monoclinic Ta2VS6 (space group Cm, no. 8) / r2SCAN+rVV10 / theoretical band gap Eg: 0.44 eV
hexagonal Rh3In2Pb (space group P6/mmm, no. 191) / r²SCAN / ρ_calc: 10.30 g/cm^3 / energy relative to competing phases: 64 meV/atom / total density of states (TDOS) at EF: 0.42 per eV per atom
tetragonal Sr2Zn2Sb3As (space group I4mm, no. 107) / r2SCAN+rVV10 / atomic volume: 26.1 Å³ per atom
orthorhombic NaCdBi (space group Pnma, no. 62) / r²SCAN / E_f: -0.34 eV atom⁻¹
orthorhombic Ag2HgSI2 (space group C2221, no. 20) / r²SCAN / ρ_calc: 6.22 g/cm^3 / energy relative to competing phases: 23 meV/atom / atomization energy per atom: 2.22 eV atom⁻¹ [experimental value: Ag2HgSI2 (orthorhombic): density = 6.35 g/cm³ (X-ray density)]
hexagonal Li2FeN (space group P6/mmm, no. 191) / r²SCAN / atomic volume: 11.0 Å³ per atom
Fe4Co3Ir (space group Im-3m) / r²SCAN / ρ_calc: 10.12 g/cm^3 / energy relative to competing phases: 19 meV/atom / atomization energy per atom: 5.19 eV atom⁻¹ / total density of states (TDOS) at EF: 0.50 per eV per atom
tetragonal SrFeH8 (space group P42/nmc, no. 137), NSP calculation / GGA-PBE / E_f: -0.20 eV atom⁻¹
TiOI (space group Pmmn) / HSE / theoretical band gap Eg: 1.64 eV
beta-ruthenium tetraphosphide / r2SCAN+rVV10 / ρ_calc: 4.82 g/cm^3 / energy relative to competing phases: -47 meV/atom / atomization energy per atom: 4.71 eV atom⁻¹ [experimental value: density = 4.84 g/cm³ (h (triclinic), 298 K, X-ray density)]
orthorhombic Pd7As2Te2 (space group Imm2, no. 44) / r²SCAN / E_f: -0.27 eV atom⁻¹
orthorhombic scandium tantalate (space group Cmmm, no. 65) / r²SCAN / theoretical smallest direct gap: 3.13 eV